First-principles data

potassium bismuthate (KBiO3) (space group Fd-3m) | HSE | theoretical least direct gap: 1.09 eV
AlGaSrSiO6 (space group P21/c) | HSE | theoretical least direct gap: 5.97 eV | theoretical band gap with spin-orbit coupling: 5.97 eV